First-principles data

Crystal, Space group, System, Theory, net spin moment [μ_B/atom]
B2 Co1 Fe1, Pmn21, -, LAK, 0.69
Bi1 Cs1 O7 V2, Pmc21, -, PBE+U, 0.00
Cr1 Mo1 Sb4, P2/m, "-1.5% biaxial strain in (001), no Poisson relaxation", DFT-PBEsol, 0.00
Co1 Cu1 Fe2, Pmmm, -, WC, 1.54